Simulation summary

When the Σ9 (111)/(-1-15)[1-10] asymmetric tilt grain boundary in bcc Ta is calculated with r2SCAN meta-GGA (remark: may depend on the cell's size), the d_min(Ta-Ta) is 2.54 Å.